DFT results

crystal, symmetry, case, functional, ionization energy [eV]
orthorhombic Mg₂GaSbN₄, Pmn2₁, "(010) face, outermost layer Mg₂N₂, subsurface GaSbN₂, from the bulk band edges", r2SCAN meta-GGA, 5.0
Ba3MoO6, C2/m, "(100) surface, ending in 2 O over BaMo, from the bulk band edges", r2SCAN meta-GGA, 5.2
monoclinic Bi₂Se₃, C2/m, "(001) face, outermost layer 2 Se, subsurface Bi, from the bulk band edges", HSE06 hybrid DFT, 6.0
wurtzite BeTe, P6₃mc, "(101̄0) face, outermost layer BeTe, subsurface BeTe, from the bulk band edges", HSE06 hybrid DFT, 5.6